GFN1-xTB (tight binding) run on Ge5Si4C [Imm2, #44] finished: density of states within about 0.4 eV of the Fermi energy = 0.102 states/eV per atom
GGA-PBEsol run on In2CuAu9 [P4/mmm, #123], Hg atom occupying an Au lattice site (Hg_Au) (site 3 of 4), 1 of 18 replaced finished: density of states within about 0.4 eV of the Fermi energy = 0.323 states/eV per atom
r2SCAN meta-GGA run on CuGe3As4 [Pmn2_1, #31], Sb atom occupying an As lattice site (Sb_As) (site 1 of 3), 1 of 16 replaced finished: density of states within about 0.4 eV of the Fermi energy = 0.266 states/eV per atom
GGA-PBEsol run on Ba2Au5Sb3 [P-4m2] finished: density of states within about 0.4 eV of the Fermi energy = 0.355 states/eV per atom
r2SCAN meta-GGA run on InNi3 [Pm-3m, #221], Ru atom occupying an In lattice site (Ru_In), 1 of 8 replaced finished: density of states within about 0.4 eV of the Fermi energy = 0.769 states/eV per atom, spin polarization near EF = -36.12 %, net spin magnetisation per cell = 9.437 Bohr magnetons, maximum atom-resolved spin moment = 1.274 Bohr magnetons
GGA-PBEsol run on ordered ScSn2.5Ge0.5 [Amm2, #38] finished: density of states within about 0.4 eV of the Fermi energy = 0.508 states/eV per atom
TPSS run on Mo3B2 [P4/mbm, #127], Cl atom occupying a B lattice site (Cl_B), 1 of 12 replaced finished: density of states within about 0.4 eV of the Fermi energy = 0.574 states/eV per atom
GGA-PBEsol run on LaInAl [P-6m2], neutral Al-on-La antisite, 36-atom cell finished: density of states within about 0.4 eV of the Fermi energy = 0.510 states/eV per atom